DFT results

Ag$_8$Al (space group C2/m, #12)
functional: DFT (PBEsol)
imaginary part of the refractive index at 193 nm: 1.387

Ge$_2$SeTe (space group Cm, #8)
functional: rev-vdW-DF2
imaginary part of the refractive index at 193 nm: 1.962

CaTiCl$_6$ (space group R-3, #148)
functional: DFT (r2SCAN)
imaginary part of the refractive index at 193 nm: 1.092

TlFeO3 (space group R-3, no. 148)
functional: DFT (r2SCAN)
remark: doubtful: two programs disagree under PBEsol
imaginary part of the refractive index at 193 nm: 1.598

gold, +0.75% equibiaxial strain in (111)
functional: DFT (r2SCAN)
imaginary part of the refractive index at 193 nm: 1.293

CH4 (space group I-43m)
functional: HSE06+BSE
imaginary part of the refractive index at 193 nm: 0.000

CaGe$_3$Te$_4$ (space group Pm, #6)
functional: DFT (PBEsol)
imaginary part of the refractive index at 193 nm: 2.029

Sr$_3$ZnO$_4$ (space group Amm2, #38)
functional: DFT (PBEsol)
imaginary part of the refractive index at 193 nm: 1.099

NaGaSbH (space group P6$_3$mc, #186)
functional: DFT (PBEsol)
imaginary part of the refractive index at 193 nm: 2.176

SrVSbO$_6$ (space group P1, #1)
functional: DFT (PBEsol)
remark: doubtful: two programs disagree under PBEsol
imaginary part of the refractive index at 193 nm: 1.226

copper aluminum disulfide (space group Pmn2$_1$, #31)
functional: hybrid DFT (HSE06)
remark: doubtful
imaginary part of the refractive index at 193 nm: 0.856

AuP$_3$O$_8$ (space group C2/m, #12)
functional: DFT (r2SCAN)
remark: doubtful: two programs disagree under PBEsol
imaginary part of the refractive index at 193 nm: 0.196